Calculated properties

An O atom (bonded to 2 Si at 1.63 to 1.64 Å with an angle of 142°; 3.2 Å from the defect's centre; 1.7 Å into the amorphous SiO2 from the interface) at a Si dangling bond (backed by three Si, a model of the Pb1 centre) (charge 0; spin moment 1 μB; 0.6 Å into the Si from the interface) in a stack of nitrided SiO2 on Si(001) was studied in PBEsol ΔSCF on HSE06 geometries (remark: atoms' shifts narrowly missed their lab check; one small model of the interface), where its O 1s chemical shift due to initial-state effects, relative to the same atom in the defect-free system equals -0.01 eV and its final-state contribution to the O 1s core-level shift relative to the same atom without the defect equals -0.04 eV.
An O atom (bonded to C, and to Hf of the surface) of intact adsorbed HCOOH on amorphous HfO₂ with 6.7 OH groups/nm² (surface coverage 0.84 nm⁻²) was studied in r2SCAN ΔSCF on r2SCAN+rVV10 geometries (remark: its lab check passed, but had no case like this; one small patch, and a learned potential made the glass; at best metastable, as a reacted form is lower), where its O 1s initial-state shift vs. the substrate line equals 1.86 eV.
Within r2SCAN ΔSCF on r2SCAN+rVV10 geometries, an O atom (in C3H9O3Si; bonded to 2 O) of the adsorbed product of the step O-SiMe3* + O3 → O-SiMe2(CH2-OOOH)* (earlier: SiMe3(NMe2) binds at O-H and loses NMe2 as HNMe2) on α-cristobalite SiO₂(101) surface with 4.9 single silanol groups per nm² (surface coverage 0.61 nm⁻²) (remark: not checked against measurements; the product may have lower forms) is found to have an initial-state part of the O 1s shift (relative to O bonded to 2 O in gaseous O3) of -4.54 eV.
An O atom (in HO2; bonded to H and O, and to Zr of the surface; donating an H bond to O) of reacted H2O2 (split into HO2 (on Zr) and H (on O)) on ZrO₂(1̄11) (monoclinic, hydroxylated, bridging OH at 4.5 nm⁻²) (surface coverage 0.75 nm⁻²) was studied in r2SCAN ΔSCF on r2SCAN+rVV10 geometries (remark: its lab check passed, but had no case like this; other products may be lower), where its O 1s initial-state shift vs. the substrate line equals 2.64 eV.